Simulation summary

According to r²SCAN, silver(I) chromate in Pnma, no. 62 has an electrons per atom (filled shells, Ag 4d) of 9.8, a band centre from the valence band top (filled shells, Ag 4d) of -2.02 eV, an electrons per atom (filled shells, Cr 3d) of 4.0, a band centre from the valence band top (filled shells, Cr 3d) of -4.86 eV, an electrons per atom (filled shells, O 2p) of 4.8 and a band centre from the valence band top (filled shells, O 2p) of -3.85 eV.

At the r²SCAN level, Ti2Ni2Rh in P4/mbm, no. 127 shows an electrons per atom (filled shells, Ti 3d) of 2.9, a band centre from the Fermi level (filled shells, Ti 3d) of -2.24 eV, an electrons per atom (filled shells, Ni 3d) of 8.8, a band centre from the Fermi level (filled shells, Ni 3d) of -2.47 eV, an electrons per atom (filled shells, Rh 4d) of 8.4 and a band centre from the Fermi level (filled shells, Rh 4d) of -2.41 eV.

At the r2SCAN+U level, Rb2CuNiCl6 in I4/mmm, no. 139 shows an electrons per atom (filled shells, Cl 3p) of 5.6 and a band centre from the valence band top (filled shells, Cl 3p) of -1.57 eV.

According to r²SCAN, Nb3AuC in Cmcm, no. 63 has an electrons per atom (filled shells, Nb 4d) of 4.1, a band centre from the Fermi level (filled shells, Nb 4d) of -2.65 eV, an electrons per atom (filled shells, Au 5d) of 9.4, a band centre from the Fermi level (filled shells, Au 5d) of -5.42 eV, an electrons per atom (filled shells, C 2p) of 3.2 and a band centre from the Fermi level (filled shells, C 2p) of -4.37 eV.

At the r²SCAN level, CsSrRhF6 in Imma shows an electrons per atom (filled shells, Cs 5p) of 6.0, a band centre from the valence band top (filled shells, Cs 5p) of -6.39 eV, an electrons per atom (filled shells, Rh 4d) of 7.1, a band centre from the valence band top (filled shells, Rh 4d) of -1.93 eV, an electrons per atom (filled shells, F 2p) of 5.7 and a band centre from the valence band top (filled shells, F 2p) of -3.85 eV.

According to r2SCAN+rVV10, C11H18N2Sn in P-1, no. 2 has an electrons per atom (filled shells, Sn 5p) of 1.4, a band centre from the valence band top (filled shells, Sn 5p) of -3.65 eV, an electrons per atom (filled shells, C 2p) of 3.0 and a band centre from the valence band top (filled shells, C 2p) of -5.56 eV.

At the r2SCAN+U level, CrTiVO6 in P4_2nm, no. 102 shows an electrons per atom (filled shells, O 2p) of 4.9 and a band centre from the valence band top (filled shells, O 2p) of -3.65 eV.

At the r²SCAN level, β-zinc orthoarsenite shows an electrons per atom (filled shells, O 2p) of 5.2 and a band centre from the valence band top (filled shells, O 2p) of -3.22 eV.

According to r²SCAN, NiRh2Al3 in P4/mmm, no. 123 has an electrons per atom (filled shells, Ni 3d) of 8.9, a band centre from the Fermi level (filled shells, Ni 3d) of -2.47 eV, an electrons per atom (filled shells, Rh 4d) of 8.5, a band centre from the Fermi level (filled shells, Rh 4d) of -3.51 eV, an electrons per atom (filled shells, Al 3p) of 2.2 and a band centre from the Fermi level (filled shells, Al 3p) of -4.71 eV.

According to r2SCAN+U, ZnFe2F6 in P42/mnm has an electrons per atom (filled shells, Zn 3d) of 10, a band centre from the valence band top (filled shells, Zn 3d) of -5.42 eV, an electrons per atom (filled shells, Fe 3d) of 6.1, a band centre from the valence band top (filled shells, Fe 3d) of -3.26 eV, an electrons per atom (filled shells, F 2p) of 5.8 and a band centre from the valence band top (filled shells, F 2p) of -5.41 eV.

According to r²SCAN, MgZrCoRh in P4mm, no. 99 has an electrons per atom (filled shells, Zr 4d) of 3.1, a band centre from the Fermi level (filled shells, Zr 4d) of -2.69 eV, an electrons per atom (filled shells, Co 3d) of 7.9, a band centre from the Fermi level (filled shells, Co 3d) of -1.94 eV, an electrons per atom (filled shells, Rh 4d) of 8.5 and a band centre from the Fermi level (filled shells, Rh 4d) of -2.73 eV.

According to r2SCAN+rVV10, La4GeAsN in Cmcm, no. 63 has an electrons per atom (filled shells, Ge 4p) of 3.1, a band centre from the Fermi level (filled shells, Ge 4p) of -1.71 eV, an electrons per atom (filled shells, As 4s) of 1.5, a band centre from the Fermi level (filled shells, As 4s) of -10.71 eV, an electrons per atom (filled shells, As 4p) of 3.8 and a band centre from the Fermi level (filled shells, As 4p) of -2.80 eV.

According to r²SCAN, BaIn3Ge in I4mm, no. 107 has an electrons per atom (filled shells, Ge 4s) of 1.4, a band centre from the Fermi level (filled shells, Ge 4s) of -8.71 eV, an electrons per atom (filled shells, Ge 4p) of 3.0 and a band centre from the Fermi level (filled shells, Ge 4p) of -3.15 eV.

According to r²SCAN, Ti4Fe2Ga5 in P2/m, no. 10 has an electrons per atom (filled shells, Ti 3d) of 2.9, a band centre from the Fermi level (filled shells, Ti 3d) of -1.87 eV, an electrons per atom (filled shells, Fe 3d) of 6.9, a band centre from the Fermi level (filled shells, Fe 3d) of -2.10 eV, an electrons per atom (filled shells, Ga 4s) of 1.1 and a band centre from the Fermi level (filled shells, Ga 4s) of -6.64 eV.

According to r²SCAN, SrMgZnSn2 in P4/nmm has an electrons per atom (filled shells, Zn 3d) of 10, a band centre from the Fermi level (filled shells, Zn 3d) of -7.84 eV, an electrons per atom (filled shells, Sn 5s) of 1.7, a band centre from the Fermi level (filled shells, Sn 5s) of -7.43 eV, an electrons per atom (filled shells, Sn 5p) of 3.9 and a band centre from the Fermi level (filled shells, Sn 5p) of -2.44 eV.

At the r²SCAN level, Na2Cu(CO3)(PO4) in P2_1/m, no. 11 shows an electrons per atom (filled shells, O 2p) of 4.9 and a band centre from the valence band top (filled shells, O 2p) of -2.93 eV.

At the r²SCAN level, ScAuGe in P-62m, no. 189 shows an electrons per atom (filled shells, Ge 4p) of 3.4 and a band centre from the Fermi level (filled shells, Ge 4p) of -3.48 eV.

At the r²SCAN level, LaPdAl2Ge in I4mm, no. 107 shows an electrons per atom (filled shells, Al 3p) of 2.0, a band centre from the Fermi level (filled shells, Al 3p) of -3.40 eV, an electrons per atom (filled shells, Ge 4s) of 1.3, a band centre from the Fermi level (filled shells, Ge 4s) of -8.79 eV, an electrons per atom (filled shells, Ge 4p) of 2.8 and a band centre from the Fermi level (filled shells, Ge 4p) of -3.03 eV.

At the r2SCAN+rVV10 level, Ga2CrTe4 in P-3m1, no. 164 shows an electrons per atom (filled shells, Ga 4s) of 1.2, a band centre from the Fermi level (filled shells, Ga 4s) of -7.87 eV, an electrons per atom (filled shells, Ga 4p) of 1.8, an electrons per atom (filled shells, Cr 3d) of 4.9, a band centre from the Fermi level (filled shells, Cr 3d) of -2.44 eV and an electrons per atom (filled shells, Te 5s) of 1.7.

At the r²SCAN level, AgPaVS4 in Imma, no. 74 shows an electrons per atom (filled shells, Ag 4d) of 9.8, a band centre from the valence band top (filled shells, Ag 4d) of -3.98 eV, an electrons per atom (filled shells, Pa 6d) of 2.7, an electrons per atom (filled shells, Pa 5f) of 1.7, a band centre from the valence band top (filled shells, Pa 5f) of -2.09 eV and an electrons per atom (filled shells, V 3d) of 3.7.

At the r²SCAN level, Sc4Ru7Ge6 in Im-3m, no. 229 shows an electrons per atom (filled shells, Ge 4p) of 2.9 and a band centre from the Fermi level (filled shells, Ge 4p) of -3.27 eV.

At the r2SCAN+rVV10 level, Y4IrTeSe2 in P2/m, no. 10 shows an electrons per atom (filled shells, Y 4d) of 2.0, a band centre from the Fermi level (filled shells, Y 4d) of -3.16 eV, an electrons per atom (filled shells, Ir 5d) of 8.1, a band centre from the Fermi level (filled shells, Ir 5d) of -2.63 eV, an electrons per atom (filled shells, Te 5s) of 1.6 and a band centre from the Fermi level (filled shells, Te 5s) of -12.62 eV.

According to r2SCAN+rVV10, AgCmSe2 in P-42_1m, no. 113 has an electrons per atom (filled shells, Ag 4d) of 9.8, a band centre from the valence band top (filled shells, Ag 4d) of -3.64 eV, an electrons per atom (filled shells, Cm 6d) of 1.9, an electrons per atom (filled shells, Cm 5f) of 7.2, a band centre from the valence band top (filled shells, Cm 5f) of -3.02 eV and an electrons per atom (filled shells, Se 4p) of 4.6.

According to r²SCAN, La2Ni4GaAl in P-3m1 has an electrons per atom (filled shells, La 5d) of 2.2, a band centre from the Fermi level (filled shells, La 5d) of -2.45 eV, an electrons per atom (filled shells, La 4f) of 0.2, a band centre from the Fermi level (filled shells, La 4f) of -1.76 eV, an electrons per atom (filled shells, Ni 3d) of 8.9 and a band centre from the Fermi level (filled shells, Ni 3d) of -1.94 eV.

According to r2SCAN+rVV10, C11H11F3N2O3S in P-1 has an electrons per atom (filled shells, C 2p) of 2.7, a band centre from the valence band top (filled shells, C 2p) of -5.02 eV, an electrons per atom (filled shells, H 1s) of 0.7, a band centre from the valence band top (filled shells, H 1s) of -5.21 eV, an electrons per atom (filled shells, O 2p) of 4.6 and a band centre from the valence band top (filled shells, O 2p) of -4.70 eV.

At the r²SCAN level, Fe3PdPt12 in P4/mmm, no. 123 shows an electrons per atom (filled shells, Fe 3d) of 6.4, a band centre from the Fermi level (filled shells, Fe 3d) of -4.17 eV, an electrons per atom (filled shells, Pd 4d) of 9.2, a band centre from the Fermi level (filled shells, Pd 4d) of -2.75 eV, an electrons per atom (filled shells, Pt 5d) of 9.0 and a band centre from the Fermi level (filled shells, Pt 5d) of -3.60 eV.

At the r²SCAN level, NdNi2Sb2 in P4/nmm shows an electrons per atom (filled shells, Sb 5p) of 3.6 and a band centre from the Fermi level (filled shells, Sb 5p) of -3.97 eV.

According to r2SCAN+rVV10, Ba2SnBiP in P2_1/m, no. 11 has an electrons per atom (filled shells, Ba 5p) of 6.0, a band centre from the Fermi level (filled shells, Ba 5p) of -13.93 eV, an electrons per atom (filled shells, Sn 5s) of 1.6, a band centre from the Fermi level (filled shells, Sn 5s) of -7.35 eV, an electrons per atom (filled shells, Sn 5p) of 2.8 and an electrons per atom (filled shells, Bi 6s) of 1.8.

At the r2SCAN+rVV10 level, C10H8N2O2S2Sn in P-1, no. 2 shows an electrons per atom (filled shells, N 2p) of 2.2, a band centre from the valence band top (filled shells, N 2p) of -6.77 eV, an electrons per atom (filled shells, H 1s) of 0.6, a band centre from the valence band top (filled shells, H 1s) of -6.30 eV, an electrons per atom (filled shells, Sn 5s) of 1.7 and a band centre from the valence band top (filled shells, Sn 5s) of -4.30 eV.

According to r2SCAN+rVV10, TeS2 in Pbcn has an electrons per atom (filled shells, Te 5s) of 1.9, a band centre from the valence band top (filled shells, Te 5s) of -11.47 eV, an electrons per atom (filled shells, Te 5p) of 3.1, an electrons per atom (filled shells, S 3p) of 4.5 and a band centre from the valence band top (filled shells, S 3p) of -2.21 eV.

According to r²SCAN, La2Rh3IrGa4 in P-4m2, no. 115 has an electrons per atom (filled shells, La 5d) of 2.0, a band centre from the Fermi level (filled shells, La 5d) of -2.72 eV, an electrons per atom (filled shells, La 4f) of 0.2, a band centre from the Fermi level (filled shells, La 4f) of -1.96 eV, an electrons per atom (filled shells, Rh 4d) of 8.3 and a band centre from the Fermi level (filled shells, Rh 4d) of -2.53 eV.

At the r²SCAN level, BaAg2ZrF8 in P2/m, no. 10 shows an electrons per atom (filled shells, F 2p) of 5.7 and a band centre from the valence band top (filled shells, F 2p) of -4.09 eV.